First-principles data

Pb2CdSnTe4 [P4mm] by hybrid DFT (HSE06) -> density of states within about 0.2 eV of the Fermi level 0.043 states/eV per atom
orthorhombic Hf2Nb2CN3 [Pmmm] by DFT-PBEsol (remark: without LO-TO splitting) -> highest zone-center phonon frequency 674 cm⁻¹
orthorhombic tungsten vanadium nitride WV3N4 [Pmm2] by MACE-MPA-0 (machine-learned potential) -> volume 9.1 Å³ per atom
Ta2Ru [I4/mcm] by SCAN (remark: doubtful: it includes the strain energy of another functional's geometry) -> formation energy -0.16 eV per atom
hexagonal barium platinum sulfide BaPtS [P63/mmc] by DFT-PBEsol -> formation energy -1.18 eV per atom
HgCd2Sn2Te5 [Imm2] by PET-OMAD-S (machine-learned potential) (remark: without LO-TO splitting) -> highest zone-center phonon frequency 118 cm⁻¹
tetragonal Ca2OTe [I-42d] by hybrid DFT (HSE06) -> volume 24.6 Å³ per atom
monoclinic TiSnPt2S7Te [Cm] by DFT (LDA) (remark: doubtful: it includes the strain energy of another functional's geometry) -> formation energy -0.66 eV per atom
tetragonal AlScCu2O2Te2 [P4mm] by hybrid DFT (HSE06) -> formation energy -1.44 eV per atom
CuInBi [P63mc] by hybrid DFT (HSE06) -> lowest optical phonon at the zone centre (negative if imaginary) 35.86 cm⁻¹
Co2GaAl [P4/mmm] by r2SCAN+rVV10 -> computed band gap 0.00 eV
monoclinic Mo-Ag compound MoAg [P21/m] by DFT-PBEsol (remark: without LO-TO splitting) -> highest zone-center phonon frequency 229 cm⁻¹
HfZr2GeO8 [I-42m] by vdW-DF3-opt2 -> volume 10.9 Å³ per atom
orthorhombic FeTaO4 (iron(III) tantalate) [F222] by r2SCAN+rVV10 -> volume 12.2 Å³ per atom
tetragonal RbMg4P2As [P4/mmm], +3.6% uniaxial strain along [100] by DFT (LDA) -> lowest optical phonon at the zone centre (negative if imaginary) 27.64 cm⁻¹
cubic Cu-Sn compound Cu3Sn [Pm-3m] by vdW-DF3-opt1 -> computed band gap 0.00 eV [lab value: Cu3Sn (phase not stated): band gap = 0 eV (a metal, no gap)]